First-principles data

* HgTeCl (#12): r2SCAN+rVV10 shifted to the HSE06 gap calculated energy difference ΔE (absorption onset minus band gap) 0.30 eV, photon energy at which the direct absorption coefficient reaches 10 μm⁻¹ 2.30 eV, ideal solar cell efficiency for a 0.5 μm thick absorber with direct absorption only 23.4 %
* K2Mg2BiSb (#99): r2SCAN+rVV10 shifted to the HSE06 gap calculated energy difference ΔE (absorption onset minus band gap) 0.08 eV, photon energy at which the direct absorption coefficient reaches 10 μm⁻¹ 2.48 eV, direct absorption coefficient at 589 nm 4.4 per μm, ideal solar cell efficiency for a 0.5 μm thick absorber with direct absorption only 28.1 %
* Ga3AsTeSe2 (#8): r2SCAN+rVV10 shifted to the HSE06 gap calculated energy difference ΔE (absorption onset minus band gap) 0.73 eV, photon energy at which the direct absorption coefficient reaches 10 μm⁻¹ 2.63 eV, direct absorption coefficient at 589 nm 2.5 per μm, ideal solar cell efficiency for a 0.5 μm thick absorber with direct absorption only 17.9 %
* AgMnCl5 (#9): r2SCAN+U+rVV10 shifted to the HSE06 gap calculated energy difference ΔE (absorption onset minus band gap) 0.12 eV, photon energy at which the direct absorption coefficient reaches 10 μm⁻¹ 1.55 eV, direct absorption coefficient at 589 nm 16 per μm, ideal solar cell efficiency for a 0.5 μm thick absorber with direct absorption only 28.0 %
* VSe2 (R3m): r2SCAN+rVV10 shifted to the HSE06 gap calculated energy difference ΔE (absorption onset minus band gap) 0.22 eV, photon energy at which the direct absorption coefficient reaches 10 μm⁻¹ 1.56 eV, direct absorption coefficient at 589 nm 36 per μm, ideal solar cell efficiency for a 0.5 μm thick absorber with direct absorption only 18.9 %
* CsK3Cu2P2 (Pm): r2SCAN+rVV10 shifted to the HSE06 gap calculated energy difference ΔE (absorption onset minus band gap) 0.32 eV, photon energy at which the direct absorption coefficient reaches 10 μm⁻¹ 2.35 eV, direct absorption coefficient at 589 nm 3.1 per μm, ideal solar cell efficiency for a 0.5 μm thick absorber with direct absorption only 21.6 %
* strontium tantalum oxynitride (SrTaO2N) (#20): r2SCAN shifted to the HSE06 gap calculated energy difference ΔE (absorption onset minus band gap) 0.16 eV, photon energy at which the direct absorption coefficient reaches 10 μm⁻¹ 3.02 eV, direct absorption coefficient at 589 nm 0.00 per μm, ideal solar cell efficiency for a 0.5 μm thick absorber with direct absorption only 16.3 %
* UTe2I2 (#12): r2SCAN+rVV10 shifted to the HSE06 gap calculated energy difference ΔE (absorption onset minus band gap) 0.08 eV, photon energy at which the direct absorption coefficient reaches 10 μm⁻¹ 1.87 eV, direct absorption coefficient at 589 nm 4.4 per μm, ideal solar cell efficiency for a 0.5 μm thick absorber with direct absorption only 29.0 %
* Ra3Nb2VO9 (#164): r2SCAN+U shifted to the HSE06 gap calculated energy difference ΔE (absorption onset minus band gap) 0.34 eV, photon energy at which the direct absorption coefficient reaches 10 μm⁻¹ 2.21 eV, direct absorption coefficient at 589 nm 1.6 per μm, ideal solar cell efficiency for a 0.5 μm thick absorber with direct absorption only 17.4 %
* Rb2Sc2SnS6 (#12): r2SCAN+rVV10 shifted to the HSE06 gap calculated energy difference ΔE (absorption onset minus band gap) 0.47 eV, photon energy at which the direct absorption coefficient reaches 10 μm⁻¹ 2.88 eV, direct absorption coefficient at 589 nm 0.00 per μm, ideal solar cell efficiency for a 0.5 μm thick absorber with direct absorption only 7.5 %
* K2ZrI6 (R-3): r2SCAN+rVV10 shifted to the HSE06 gap calculated energy difference ΔE (absorption onset minus band gap) 0.07 eV, photon energy at which the direct absorption coefficient reaches 10 μm⁻¹ 2.90 eV, direct absorption coefficient at 589 nm 0.00 per μm, ideal solar cell efficiency for a 0.5 μm thick absorber with direct absorption only 7.6 %
* BiICl2 (#12): r2SCAN shifted to the HSE06 gap + SOC calculated energy difference ΔE (absorption onset minus band gap) 0.08 eV, photon energy at which the direct absorption coefficient reaches 10 μm⁻¹ 2.72 eV, direct absorption coefficient at 589 nm 0.00 per μm, ideal solar cell efficiency for a 0.5 μm thick absorber with direct absorption only 13.8 %
* Sr6Co(CN2)2N3 (#18): r2SCAN shifted to the HSE06 gap calculated energy difference ΔE (absorption onset minus band gap) 0.14 eV, photon energy at which the direct absorption coefficient reaches 10 μm⁻¹ 2.74 eV, direct absorption coefficient at 589 nm 0.00 per μm, ideal solar cell efficiency for a 0.5 μm thick absorber with direct absorption only 13.0 %
* CsAg2MoBr8 (#2): r2SCAN+U+rVV10 shifted to the HSE06 gap calculated energy difference ΔE (absorption onset minus band gap) 0.13 eV, photon energy at which the direct absorption coefficient reaches 10 μm⁻¹ 0.66 eV, direct absorption coefficient at 589 nm 18 per μm, ideal solar cell efficiency for a 0.5 μm thick absorber with direct absorption only 6.9 %
* BaSe2S (#113): r2SCAN+rVV10 shifted to the HSE06 gap calculated energy difference ΔE (absorption onset minus band gap) 0.29 eV, photon energy at which the direct absorption coefficient reaches 10 μm⁻¹ 3.11 eV, direct absorption coefficient at 589 nm 0.27 per μm, ideal solar cell efficiency for a 0.5 μm thick absorber with direct absorption only 15.8 %
* Ba2CaNpS6 (P21/c): r2SCAN+rVV10 shifted to the HSE06 gap calculated energy difference ΔE (absorption onset minus band gap) 0.10 eV, photon energy at which the direct absorption coefficient reaches 10 μm⁻¹ 1.92 eV, direct absorption coefficient at 589 nm 22 per μm, ideal solar cell efficiency for a 0.5 μm thick absorber with direct absorption only 26.7 %
* Li4Ba3P4 (#71): r2SCAN shifted to the HSE06 gap calculated energy difference ΔE (absorption onset minus band gap) 0.75 eV, photon energy at which the direct absorption coefficient reaches 10 μm⁻¹ 2.80 eV, direct absorption coefficient at 589 nm 6.7 per μm, ideal solar cell efficiency for a 0.5 μm thick absorber with direct absorption only 18.1 %
* GdYAg2Se4 (#35): r2SCAN shifted to the HSE06 gap calculated energy difference ΔE (absorption onset minus band gap) 0.51 eV, photon energy at which the direct absorption coefficient reaches 10 μm⁻¹ 2.83 eV, direct absorption coefficient at 589 nm 0.0069 per μm, ideal solar cell efficiency for a 0.5 μm thick absorber with direct absorption only 11.6 %
* LiUN2 (#141): r2SCAN shifted to the HSE06 gap calculated energy difference ΔE (absorption onset minus band gap) 0.36 eV, photon energy at which the direct absorption coefficient reaches 10 μm⁻¹ 2.57 eV, direct absorption coefficient at 589 nm 0.00 per μm, ideal solar cell efficiency for a 0.5 μm thick absorber with direct absorption only 9.4 %
* FeSnF6·6H2O (#148): r2SCAN+U+rVV10 shifted to the HSE06 gap calculated energy difference ΔE (absorption onset minus band gap) 3.22 eV, photon energy at which the direct absorption coefficient reaches 10 μm⁻¹ 7.86 eV, direct absorption coefficient at 589 nm 0.00 per μm, ideal solar cell efficiency for a 0.5 μm thick absorber with direct absorption only 0.7 %
* Tl3TmY2S6 (#12): r2SCAN+rVV10 shifted to the HSE06 gap (remark: 4f levels left out) calculated energy difference ΔE (absorption onset minus band gap) 1.30 eV, photon energy at which the direct absorption coefficient reaches 10 μm⁻¹ 3.69 eV, direct absorption coefficient at 589 nm 0.00 per μm, ideal solar cell efficiency for a 0.5 μm thick absorber with direct absorption only 1.3 %
* NpHfS4 (#12): r2SCAN+rVV10 shifted to the HSE06 gap calculated energy difference ΔE (absorption onset minus band gap) 0.23 eV, photon energy at which the direct absorption coefficient reaches 10 μm⁻¹ 3.09 eV, direct absorption coefficient at 589 nm 0.00 per μm, ideal solar cell efficiency for a 0.5 μm thick absorber with direct absorption only 10.2 %
* LuAgTe2 (#164): r2SCAN shifted to the HSE06 gap + SOC calculated energy difference ΔE (absorption onset minus band gap) 0.88 eV, photon energy at which the direct absorption coefficient reaches 10 μm⁻¹ 2.04 eV, direct absorption coefficient at 589 nm 12 per μm, ideal solar cell efficiency for a 0.5 μm thick absorber with direct absorption only 11.0 %
* LiTl2Np3O12 (#166): r2SCAN shifted to the HSE06 gap + SOC calculated energy difference ΔE (absorption onset minus band gap) 0.27 eV, photon energy at which the direct absorption coefficient reaches 10 μm⁻¹ 3.12 eV, direct absorption coefficient at 589 nm 0.00 per μm, ideal solar cell efficiency for a 0.5 μm thick absorber with direct absorption only 12.7 %